Computed values

Formula & Space group & Method & Remark & E$_{mix}$ (ref. TaCu$_3$Zn$_2$ and VCu$_3$Zn$_2$, both P4/mmm) [meV atom⁻¹] \\
\hline
Ta-V-Cu-Zn compound TaVCu$_6$Zn$_4$ & I4/mmm & SCAN & doubtful: it includes the strain energy of another functional's geometry & -2.008 \\